ScCu2Rb2S4 in C2/m | r2SCAN meta-GGA | formation enthalpy -1.27 eV/atom